DFT results

| compound | symmetry | theory | result |
|---|---|---|---|
| orthorhombic calcium tungsten oxide (CaW2O6) | Pnma | HSE | formation energy -2.3 eV/atom |
| TiSn2O6 | P42/mnm | HSE | electronic permittivity 4.49; lowest optical vibration at Γ 113 cm⁻¹; highest vibration at Γ, with the longitudinal shift 789 cm⁻¹ |